DFT results

Crystal	Symmetry	System	Method	Remark	Result
Ti₄Si₃C	No. 221	-	HSE06	doubtful: the cell and its end members may not have kept one structure	mixing energy relative to TiC and TiSi in the Fm-3m structure 312.4 meV atom⁻¹
Sc3PdGa2	P4/mmm	-	optB88-vdW	-	calculated band gap 0.00 eV
GaTiSr₂N	No. 123	-	r²SCAN	-	mean atomic volume 23.7 Å³/atom
Ga₄Co₃Ti	No. 123	-	HSE06	-	elastic constant C33 248.4 GPa; elastic constant C44 125.2 GPa; Poisson's ratio (Hill) 0.255; polycrystalline longitudinal sound velocity 6.082 km s⁻¹; shear sound speed (polycrystalline) 3.489 km s⁻¹; Debye temperature ΘD from the average sound velocity 497.6 K
carbon dioxide	No. 5	-1% biaxial strain in the (001) plane	MVS	-	calculated band gap 8.93 eV
Ge2S3	R-3	-	HSE06	-	calculated direct band gap 1.042 eV
HfSc₂S₄	No. 65	-	LDA	-	DOS near EF (about ±0.2 eV) 0.434 states/eV per atom
Ir₄TiHf₃	No. 44	-1.5% biaxial strain in the (100) plane, other dimensions held	PBEsol	without LO-TO splitting	highest optical phonon frequency at Γ 247 cm⁻¹